Simulation summary

When a neutral La vacancy defect in tetragonal BCo₂LaP (I4mm) (25-atom simulation cell, with respect to the elemental phases) is calculated with HSE06 (remark: doubtful: it includes the strain energy of another functional's geometry), the formation energy is 3.8 eV.
When a neutral Mo vacancy defect (next to 5 Se and 1 Te) in monoclinic Mo₃Se₇TaTe (Cm) (24-atom simulation cell, with respect to the elemental phases) is calculated with mBEEF (remark: doubtful: it includes the strain energy of another functional's geometry), the formation energy is 4.3 eV.
We ran PBEsol on a neutral Zn vacancy (12-fold site) in CaZn2 (P63/mmc) (36-atom cell, Zn-rich) and found that its formation energy is 1.1 eV.
When a neutral In-on-Sn antisite (site 1 of 3) in La2Pd3InSn4 (P-4m2) (30-atom cell, from the pure elements) is calculated with r2SCAN, the formation energy is 0.0 eV.
We ran optPBE-vdW on a neutral Ag-on-Sn antisite in tetragonal silver tin selenide (Ag₄SnSe₅) (I4/m) (40-atom simulation cell, with respect to the elemental phases) (remark: doubtful: it includes the strain energy of another functional's geometry) and found that its formation energy is 1.0 eV.
We ran SCAN+rVV10 on a neutral Al-on-Mo antisite in MoAl12 (Im-3) (52-atom cell, Mo-rich) (remark: doubtful: it includes the strain energy of another functional's geometry) and found that its formation energy is 2.3 eV.
When a neutral Se vacancy defect (next to 2 Cd and 4 Sn) in tetragonal cadmium tin selenide (Cd₃SnSe₄) (P4/mmm) (32-atom simulation cell, with respect to the elemental phases) is calculated with r2SCAN, the formation energy is 1.9 eV.
We ran r2SCAN on the neutral B interstitial in cubic scandium hafnium nitride (ScHf₆N₈) (Fm3̄m) (60-atom simulation cell, with respect to the elemental phases) (remark: doubtful) and found that its formation energy is 1.1 eV.
We ran PBEsol on a neutral Au vacancy in SrAuBi (F-43m) (24-atom cell, from the pure elements) and found that its formation energy is 0.3 eV.
We ran rVV10 on a neutral W-on-Se antisite (site 2 of 4) in NbWMo2Se8 (Imm2) (24-atom cell, from the pure elements) and found that its formation energy is 5.0 eV.
When a neutral Co vacancy defect in tetragonal intermetallic CoGa₅ (I4/mcm) (supercell of 24 atoms, under cobalt-rich conditions) is calculated with HSE06 (remark: doubtful: it includes the strain energy of another functional's geometry), the formation energy is 1.4 eV.
When a neutral Ga-on-Ti antisite (next to 3 As, 3 Ga and 2 Ti) in Ti10Ga3As3 (P-62m) (48-atom cell, from the pure elements) is calculated with HSE06 (remark: doubtful: it includes the strain energy of another functional's geometry), the formation energy is 1.8 eV.
We ran r2SCAN on a neutral Zn-on-S antisite in tetragonal Be₂SSe₄Zn₃ (I4̄m2) (50-atom simulation cell, with respect to the elemental phases) and found that its formation energy is 5.3 eV.
We ran HSE06 on a neutral Zr vacancy defect in rhombohedral zirconium aluminum nitride (Zr₂AlN) (R3̄m) (52-atom simulation cell, with respect to the elemental phases) (remark: doubtful: it includes the strain energy of another functional's geometry) and found that its formation energy is 3.1 eV.
When a neutral native Sn interstitial in orthorhombic sodium tin bromide (Na₂SnBr₄) (Cmmm) (28-atom simulation cell, with respect to the elemental phases) is calculated with PBEsol, the formation energy is 2.0 eV.
When a neutral Sb-on-B antisite in GaBPSb (P3m1) (36-atom cell, from the pure elements) is calculated with MACE-MPA-0 (machine-learned potential), the formation energy is 0.4 eV.